DFT results

## ordered Hf₀.₅Ti₀.₅N (space group No. 187)
optB88-vdW results
density of states within about 0.4 eV of the Fermi level: 0.284 states/eV per atom

## Pt₃SSe₅ (space group No. 156), neutral vacant Se site (Va_Se) (site 1 of 5), supercell of 36 atoms
optB88-vdW results
density of states within about 0.4 eV of the Fermi level: 0.269 states/eV per atom

## WNbSe₂Te₂ (space group No. 187), neutral vacant Se site (Va_Se), supercell of 24 atoms
DFT-r2SCAN results
remark: doubtful
density of states within about 0.4 eV of the Fermi level: 0.288 states/eV per atom

## Si3C (space group P3m1), neutral Si vacancy (site 8 of 9), 36-atom cell
rSCAN results
density of states within about 0.4 eV of the Fermi level: 0.140 states/eV per atom

## Ni₃CoGe₂Si₂ (space group No. 6)
RPBE results
density of states within about 0.4 eV of the Fermi level: 0.354 states/eV per atom

## CuCoSi₂ (space group No. 26)
vdW-DF2 results
density of states within about 0.4 eV of the Fermi level: 0.312 states/eV per atom

## NiFeS₂, sheet
DFT (LDA) results
density of states within about 0.4 eV of the Fermi level: 0.865 states/eV per atom
spin polarisation near the Fermi level: 25.40 %
largest spin moment on one atom: 0.906 μB

## Li2Si (space group R-3m), neutral Li vacancy (11-fold site), 24-atom cell
DFT-PBEsol results
density of states within about 0.4 eV of the Fermi level: 0.180 states/eV per atom